DFT results

Formula & Space group & Case & Functional & Isotropic HFCC for ¹³C [MHz] & Axial component b of the carbon-13 hyperfine tensor (A∥ = a + 2b) [MHz] & Integrated spin magnetization in the atom's Voronoi volume [electrons] \\
\hline
4H-SiC & P63mc & O on C's site next to a vacancy of Si, 4H polytype, charge 0, spin 1, on the hexagonal site of C and the quasi-cubic site of Si, about Cs symmetry, nucleus: C with 3 Si at 1.82 to 1.83 Å, 3.3 Å from the atom with the most spin & PBEsol on HSE06 geometries & 54.7 & 17.2 & 0.408 \\